r2SCAN+rVV10 run on C on B's site beside P on N's site in free-standing monolayer h-BN (remark: depends on the cell's size; not checked against measurements) finished: formation energy when neutral (from graphite, black P, α-B and N2 gas) = 7.57 eV
rev-vdW-DF2 run on Ni interstitial inside the layer of free-standing monolayer 2H-MoSe2 (remark: the same atoms are lower as another defect; not checked against measurements) finished: uncharged-defect formation energy (μ_Ni from bulk fcc Ni) = 2.26 eV
rev-vdW-DF2 run on vacancy of Sb in free-standing monolayer antimonene (buckled honeycomb) (remark: depends on the cell's size; not checked against measurements) finished: E_form of the neutral state, Sb-rich limit (μ_Sb = bulk Sb) = 1.43 eV, formation energy when neutral (with Sb from the monolayer itself) = 1.62 eV
HSE06 run on H_Te point defect in suspended monolayer 2H-MoTe2 (remark: not checked against measurements) finished: formation enthalpy of the neutral defect with respect to H2(g) and Te(s) = 1.97 eV